PBEsol predicts that ferroelectric LiNbO3 (R3c) has a lattice parameter a of 5.133 Å, a cell parameter along the c axis of 13.81 Å, a crystallographic density Dx of 4.674 g/cm3, a mean nearest-neighbour (NN) spacing of 1.917 Å and a smallest interatomic separation of 1.884 Å. Experimentally, LiNbO3 (R3c) has a = 5.15, c = 13.864 Å (single crystal, 298 K, congruent composition) and a density of 4.64 g/cm³ (trigonal 3m, single crystal).
PBEsol predicts that ordered In0.5Ga0.5P (R3m) has a lattice parameter a of 3.999 Å and a cell parameter along the c axis of 39.34 Å.
PET-OMat-S (machine-learned potential) predicts that Ge2 Si3 Sn1 (Cm) has a Debye temperature from elastic constants of 370.0 K.
PBEsol gives v_Cu[0] in Al1 Co1 Cu2 (R-3m) (36-atom supercell, elemental reference states) an E_form of 1.30 eV.
r2SCAN+D3(BJ) gives wurtzite AlAs (10-10) (thickness t = 14.0 Å) (remark: doubtful: it includes the strain energy of another functional's geometry) a surface energy γ of 0.90 J m-2.
revPBE predicts that rutile MoO2 (P42/mnm) (remark: doubtful) has a density of electronic states g(E) within roughly 0.2 eV on either side of the Fermi level of 0.267 states/eV per atom and a spin polarisation of the electronic states near the Fermi level of 85.03 %.
LDA predicts that Fe3 Ni1 (110) (Fm-3m) (thickness t = 7.9 Å) has a work function φ of 4.91 eV.
LDA gives Se_Ga[0] (next to 1 Al, 2 S and 1 Se) in a sheet of Al1 Ga5 S3 Se3 (36 atoms/cell) a total spin moment ms of the cell of 0.960 Bohr magnetons and a largest local spin magnetic moment μ_spin of 0.207 Bohr magnetons.
PBEsol predicts that Ga2 In1 O6 Sc1 (Cm) has a lattice parameter a of 12.92 Å, a unit cell dimension b of 3.198 Å, a cell parameter along the c axis of 5.985 Å, a crystallographic density Dx of 5.433 g/cm3, a mean nearest-neighbour (NN) spacing of 1.896 Å and an average bond length from Sc to its 6 closest atoms of 2.124 Å.
HSE06 gives a sheet of HgTiO2Cl2 (remark: doubtful) an electron affinity (EA) of 5.38 eV.
PBE+D3 gives a sheet of In1 Te1 (R3m) (2-layer) (remark: doubtful) a me* of 0.12 m_e.
r2SCAN predicts that P_Ge (site 1 of 3) in ordered Si0.5Ge0.375Sn0.125 (P3m1) (site fraction 1/12) has a lattice parameter a of 3.988 Å, a cell parameter along the c axis of 13.07 Å, an average bond length at the dopant site (4 nearest neighbors) of 2.400 Å and a per-atom volume change ΔV/V0 of -0.710 %.